Q: What does r²SCAN, intrinsic part, bands filled at 300 K give for BiSbTh (space group I4/mmm, #139)?
A: The spin Hall conductivity σSH from the r2SCAN meta-GGA is 114 ħ/e S/cm and the r2SCAN spin Hall conductivity with spin polarization parallel to the spin current is 447 ħ/e S/cm.